First-principles data

According to r²SCAN+rVV10, a surface Sn atom (bonded to 5 O, and to O of the adsorbate; 1.9 Å below the adsorbate-free surface's top heavy atom) beside the adsorbed product of the step OH* + HCOOH → O2CH* + H2O on hydroxylated rutile SnO2(110), with 4.7 terminal OH and 4.7 bridging OH per nm² (coverage 0.78 per nm²) (remark: the product may have lower forms) has a shortest bond length Sn-O of 2.05 Å, a longest bond length Sn-O of 2.08 Å and a bond length Sn-O (to the adsorbate) of 2.08 Å.